We ran r²SCAN+rVV10 on Y2OBr3 (C2/m) and found that its EFG Vzz (O) is -1.40 ×10²¹ V/m², its EFG asymmetry parameter η at the O site is 0.54, its O quadrupolar coupling constant CQ (absolute value) is 0.868 MHz and its highest nuclear quadrupole resonance frequency of oxygen is 0.248 MHz.
When Sn4CuPd (I4/mcm) is calculated with r²SCAN, the EFG Vzz (Pd) is -0.89 ×10²¹ V/m², the EFG asymmetry parameter η at the Pd site is 0.00, the Pd quadrupolar coupling constant CQ (absolute value) is 14.2 MHz, the highest nuclear quadrupole resonance frequency of palladium is 4.26 MHz, the EFG Vzz (Cu) is -1.78 ×10²¹ V/m² and the EFG asymmetry parameter η at the Cu site is 0.00.
When CrAlAsO6 (P-31c) is calculated with r²SCAN+U, the EFG Vzz (Al) is 0.69 ×10²¹ V/m², the EFG asymmetry parameter η at the Al site is 0.00, the Al quadrupolar coupling constant CQ (absolute value) is 2.44 MHz, the highest nuclear quadrupole resonance frequency of aluminum is 0.733 MHz, the EFG Vzz (Cr) is 2.71 ×10²¹ V/m² and the EFG asymmetry parameter η at the Cr site is 0.00.
When SnAu2Ca5 (I4/mcm) is calculated with r²SCAN, the EFG Vzz (Sn) is 2.07 ×10²¹ V/m² and the EFG asymmetry parameter η at the Sn site is 0.00.
When SrMo3O14P2 (P21/m) is calculated with r²SCAN+U, the EFG Vzz (Sr) is 3.69 ×10²¹ V/m², the EFG asymmetry parameter η at the Sr site is 0.41, the Sr quadrupolar coupling constant CQ (absolute value) is 27.2 MHz and the highest nuclear quadrupole resonance frequency of strontium is 4.48 MHz.
We ran r²SCAN on In2Mg6Ac (P4/mmm) and found that its EFG Vzz (Ac) is 10.3 ×10²¹ V/m², its EFG asymmetry parameter η at the Ac site is 0.00, its EFG Vzz (In) is 7.71 ×10²¹ V/m², its EFG asymmetry parameter η at the In site is 0.00, its In quadrupolar coupling constant CQ (absolute value) is 144 MHz and its highest nuclear quadrupole resonance frequency of indium is 24.0 MHz.
We ran r²SCAN+rVV10 on KCuHgS2 (P2/c) and found that its EFG Vzz (K) is 0.71 ×10²¹ V/m², its EFG asymmetry parameter η at the K site is 0.87, its K quadrupolar coupling constant CQ (absolute value) is 1.03 MHz, its highest nuclear quadrupole resonance frequency of potassium is 0.577 MHz, its EFG Vzz (Cu) is -10.7 ×10²¹ V/m² and its EFG asymmetry parameter η at the Cu site is 0.07.
When LaTiTaIr2 (I-4m2) is calculated with r²SCAN, the EFG Vzz (La) is 7.18 ×10²¹ V/m², the EFG asymmetry parameter η at the La site is 0.00, the La quadrupolar coupling constant CQ (absolute value) is 35.7 MHz, the highest nuclear quadrupole resonance frequency of lanthanum is 7.66 MHz, the EFG Vzz (Ti) is 4.57 ×10²¹ V/m² and the EFG asymmetry parameter η at the Ti site is 0.00.